amorphous ternary oxide containing gallium and zinc in a mole ratio of 2 to 1, Ga atom (bonded to 4 O; 3.67 Å from the defect) at interstitial H (charge +1; as a hydroxyl; nearest metals Zn at 2.4 Å, Ga at 2.5 Å, Ga at 2.8 Å, Ga at 2.8 Å and Ga at 2.9 Å) by r²SCAN (remark: not checked against measurements; a learned potential made the glass; includes a lasting rearrangement of the glass; without the cell's charged background, about 0.2 eV higher per unit of positive charge; with the core hole its sign may differ) => initial-state Ga 1s binding-energy shift (relative to its element's mean in the defect-free film) 0.12 eV, initial-state Ga 1s binding-energy shift (relative to the same atom without the defect) 0.24 eV
amorphous ternary oxide containing indium and gallium in a mole ratio of 1 to 5, Ga atom (bonded to 5 O; 2.98 Å from the defect) at an O vacancy (charge +2; the missing O was bonded to 3 Ga; nearest metals Ga at 2.0 Å, Ga at 2.0 Å, Ga at 2.3 Å, Ga at 2.8 Å and Ga at 3.0 Å) by r²SCAN (remark: not checked against measurements; a learned potential made the glass; without the cell's charged background, about 0.2 eV higher per unit of positive charge; with the core hole its sign may differ) => initial-state Ga 1s binding-energy shift (relative to its element's mean in the defect-free film) -0.13 eV, initial-state Ga 1s binding-energy shift (relative to the same atom without the defect) 0.36 eV
amorphous ternary oxide containing indium and gallium in a mole ratio of 1 to 2, Ga atom (bonded to 4 O; 2.94 Å from the defect) at interstitial H (charge -1; as H on metal; nearest metals In at 1.8 Å, In at 2.0 Å, Ga at 2.7 Å, Ga at 2.9 Å and Ga at 3.0 Å) by r²SCAN (remark: not checked against measurements; a learned potential made the glass; usually not the lowest form at this charge; without the cell's charged background, about 0.2 eV higher per unit of positive charge; with the core hole its sign may differ) => initial-state Ga 1s binding-energy shift (relative to its element's mean in the defect-free film) 0.16 eV, initial-state Ga 1s binding-energy shift (relative to the same atom without the defect) -0.35 eV
a-InGaZnO4 cooled at a rate of 270 × 10¹² K/s, Ga atom (bonded to 5 O; to 4 O without the defect; 3.47 Å from the defect) at interstitial H (charge +1; as a hydroxyl; nearest metals Ga at 2.4 Å, Zn at 2.5 Å, Ga at 3.2 Å, Ga at 3.3 Å and In at 3.4 Å) by r²SCAN (remark: not checked against measurements; a learned potential made the glass; without the cell's charged background, about 0.2 eV higher per unit of positive charge; with the core hole its sign may differ) => initial-state Ga 1s binding-energy shift (relative to its element's mean in the defect-free film) -0.28 eV, initial-state Ga 1s binding-energy shift (relative to the same atom without the defect) -0.11 eV
amorphous InGaZnO_x (In/Ga/Zn molar ratio 4/1/1), Ga atom (bonded to 4 O; 3.91 Å from the defect) at an O vacancy with one H 4.1 Å away (charge -1; as H on metal; the missing O was bonded to 3 In and 1 Ga; the metals nearest to the vacant site are In at 1.6 Å, In at 1.7 Å, In at 2.5 Å, In at 3.3 Å and In at 3.4 Å) by r²SCAN (remark: not checked against measurements; a learned potential made the glass; it may ionize in a larger cell; metals trap two of the electrons, and in HSE06 such forms are almost never as stable as charge +1; without the cell's charged background, about 0.2 eV higher per unit of positive charge; with the core hole its sign may differ) => initial-state Ga 1s binding-energy shift (relative to its element's mean in the defect-free film) 0.05 eV, initial-state Ga 1s binding-energy shift (relative to the same atom without the defect) 0.03 eV
amorphous InGaZnO_x (In/Ga/Zn molar ratio 1/4/1), Ga atom (bonded to 4 O; 3.61 Å from the defect) at an O vacancy (charge 0; the missing O was bonded to 1 In and 3 Ga; nearest metals Ga at 1.5 Å, Ga at 2.0 Å, Ga at 2.4 Å, In at 2.5 Å and Ga at 3.2 Å) by r²SCAN (remark: not checked against measurements; a learned potential made the glass; with the core hole its sign may differ) => initial-state Ga 1s binding-energy shift (relative to its element's mean in the defect-free film) 0.02 eV, initial-state Ga 1s binding-energy shift (relative to the same atom without the defect) -0.22 eV
amorphous InGaZnO_x (In/Ga/Zn molar ratio 3/2/1), Ga atom (neighbours O at 1.98, 2.01, 2.03, 2.07 and 2.32 Å; H at 1.59 Å; nearest metal In at 3.20 Å; 1.59 Å from the defect) at interstitial H (charge -1; as H on metal; nearest metals Ga at 1.6 Å, Ga at 2.9 Å, In at 3.0 Å, Zn at 3.5 Å and Ga at 3.5 Å) by r²SCAN (remark: not checked against measurements; a learned potential made the glass; usually not the lowest form at this charge; without the cell's charged background, about 0.2 eV higher per unit of positive charge; with the core hole its sign may differ) => initial-state Ga 1s binding-energy shift (relative to its element's mean in the defect-free film) -0.27 eV, initial-state Ga 1s binding-energy shift (relative to the same atom without the defect) -0.32 eV
amorphous ternary oxide containing gallium and zinc in a mole ratio of 1 to 2, Ga atom (bonded to 4 O and 1 H; to 4 O without the defect; 1.72 Å from the defect) at interstitial H (charge -1; as H on metal; nearest metals Zn at 1.7 Å, Ga at 1.7 Å, Ga at 2.7 Å, Zn at 2.8 Å and Zn at 3.1 Å) by r²SCAN (remark: not checked against measurements; a learned potential made the glass; usually not the lowest form at this charge; without the cell's charged background, about 0.2 eV higher per unit of positive charge; with the core hole its sign may differ) => initial-state Ga 1s binding-energy shift (relative to its element's mean in the defect-free film) 0.20 eV, initial-state Ga 1s binding-energy shift (relative to the same atom without the defect) 0.11 eV
amorphous ternary oxide containing gallium and zinc in a mole ratio of 1 to 5, Ga atom (neighbours O at 1.84, 1.84 and 1.85 Å; H at 1.67 Å; nearest metal Zn at 3.04 Å; 1.67 Å from the defect) at an O vacancy holding one H (charge +1; as H on metal; the missing O was bonded to 1 Ga and 2 Zn; nearest metals Ga at 1.7 Å, Zn at 1.9 Å, Zn at 2.1 Å, Ga at 3.2 Å and Zn at 3.2 Å) by r²SCAN (remark: not checked against measurements; a learned potential made the glass; without the cell's charged background, about 0.2 eV higher per unit of positive charge; with the core hole its sign may differ) => initial-state Ga 1s binding-energy shift (relative to its element's mean in the defect-free film) 0.69 eV, initial-state Ga 1s binding-energy shift (relative to the same atom without the defect) 0.80 eV
amorphous ternary oxide containing gallium and zinc in a mole ratio of 5 to 1, Ga atom (bonded to 4 O; 3.71 Å from the defect) at interstitial H (charge +1; as a hydroxyl; nearest metals Ga at 2.4 Å, Ga at 2.4 Å, Ga at 2.8 Å, Zn at 2.9 Å and Ga at 3.0 Å) by r²SCAN (remark: not checked against measurements; a learned potential made the glass; without the cell's charged background, about 0.2 eV higher per unit of positive charge; with the core hole its sign may differ) => initial-state Ga 1s binding-energy shift (relative to its element's mean in the defect-free film) -0.27 eV, initial-state Ga 1s binding-energy shift (relative to the same atom without the defect) 0.01 eV
amorphous InGaZnO_x (In/Ga/Zn molar ratio 1/2/1), Ga atom (bonded to 4 O; 3.97 Å from the defect) at an O vacancy (charge 0; the missing O was bonded to 1 In and 2 Ga; nearest metals Ga at 1.6 Å, In at 1.9 Å, Ga at 2.4 Å, Zn at 2.8 Å and In at 3.6 Å) by r²SCAN (remark: not checked against measurements; a learned potential made the glass; with the core hole its sign may differ) => initial-state Ga 1s binding-energy shift (relative to its element's mean in the defect-free film) -0.11 eV, initial-state Ga 1s binding-energy shift (relative to the same atom without the defect) 0.05 eV
amorphous InGaZnO_x (In/Ga/Zn molar ratio 10/1/1), Ga atom (neighbours O at 1.85, 1.85, 2.03 and 2.12 Å; H at 1.66 Å; nearest metal In at 3.04 Å; 1.66 Å from the defect) at an O vacancy holding two H (charge +2; as one H on metal and a hydroxyl; the missing O was bonded to 3 In and 1 Ga; nearest metals Ga at 1.8 Å, In at 2.2 Å, In at 2.5 Å, In at 2.8 Å and In at 3.6 Å) by r²SCAN (remark: not checked against measurements; a learned potential made the glass; includes a lasting rearrangement of the glass; without the cell's charged background, about 0.2 eV higher per unit of positive charge; with the core hole its sign may differ) => initial-state Ga 1s binding-energy shift (relative to its element's mean in the defect-free film) 0.31 eV, initial-state Ga 1s binding-energy shift (relative to the same atom without the defect) 0.28 eV